First-principles data

[r2SCAN] titanium impurity at a Σ13 (510)/[001] symmetric tilt grain boundary in face-centered cubic copper, solute coverage of 1.02 nm⁻² (remark: this method missed its lab check): ΔE_seg of the lowest-energy segregation site vs. the most stable bulk Cu site (negative = favourable) = -0.86 eV